{"formula": "cubic WFeSn", "sg": "F-43m, no. 216", "xc": "DFT-r2SCAN", "m_e* (DOS) [mₑ]": 0.48, "N_C (300 K) [cm⁻³]": 8.5e+18, "gap to the next-higher conduction band [eV]": 0.83, "hole mass [mₑ]": 1.0, "effective hole mass for density of states calculations [mₑ]": 4.6, "N_v at room temperature [cm⁻³]": 2.5e+20}
{"formula": "Ti2FeNiPt2Al2", "sg": "P-4m2", "xc": "DFT-r2SCAN", "E_form [eV atom⁻¹]": -0.81}
{"formula": "La4Pd", "sg": "I4/m", "xc": "DFT-r2SCAN", "L* (CIELAB colour)": 84, "a*": -1, "CIELAB yellow-blue coordinate b*": 6, "chroma (C*_ab)": 6}
{"formula": "monoclinic GdPuCl6", "sg": "C2, no. 5", "xc": "r2SCAN+rVV10", "absolute local spin moment on Gd including SOC [μ_B]": 6.91, "absolute local spin moment on Pu including SOC [μ_B]": 4.54, "total spin magnetic moment with spin-orbit coupling [μB per formula unit]": 2.11}
{"formula": "orthorhombic ZnMnHfS4", "sg": "Imma, no. 74", "xc": "DFT-r2SCAN", "magnetic moment [μB per atom]": 0.00}
{"formula": "tetragonal Ca8AuBi5", "sg": "I-4, no. 82", "xc": "r2SCAN+rVV10", "m_h* (ab plane) [mₑ]": 0.73, "hole effective mass along [001] [mₑ]": 0.90}
{"formula": "monoclinic SnH3F9", "sg": "Cc, no. 9", "xc": "r2SCAN+rVV10", "calculated minimum direct band gap with spin-orbit coupling [eV]": 4.54}
{"formula": "Zr4ZnIn", "sg": "C2/m", "xc": "DFT-r2SCAN", "ρλ along the worst axis [×10⁻¹⁶ Ω m²]": 27.7}